- PtBeZn (Cmcm), compare: mixture: BEEF-vdW BEEF-vdW formation energy -0.465 eV/atom, σ(ΔEf) over the BEEF-vdW ensemble 0.071 eV/atom, ensemble spread of the energy of decomposition into competing phases 13 meV atom⁻¹, share of ensemble functionals that energetically favor it over the mixture of competing phases 0.0 %
- stannite-type Cu2ZnSiTe4: r2SCAN+rVV10 highest hole effective mass in any crystal direction 0.42 mₑ, separation ΔE between the top valence band and the next lower band at the hole band edge 0.00 eV, minimum energy separation to the next conduction band for states near the CBM 1.06 eV, minimum splitting between the top two valence bands near the VBM 0.00 eV, Nv*K* (electrons) 2.0
- K2Ti(BO3)2 (R-3m): DFT-HSE06 ion-clamped dielectric constant 3.24, lowest optical phonon frequency at Γ 82 cm⁻¹, maximum phonon frequency ω_max at Γ (with NAC) 1412 cm⁻¹
- Li4HgP2 (R3m, #160): PBEsol, quasi-harmonic to first order average linear thermal expansion coefficient at 300 K (PBEsol) 27.4 ppm/°C, PBEsol Grüneisen parameter γ at 300 K 1.68, isochoric thermal pressure coefficient at 300 K calculated with the PBEsol functional 3.96 MPa/K